DFT results

Task: estimate the GGA-PBE result for rhombohedral Zr5Be (space group R32) (remark: doubtful: the cell and its end members may not have kept one structure).
Answer: energy of mixing from Be and Zr in the P63/mmc structure 115.9 meV/atom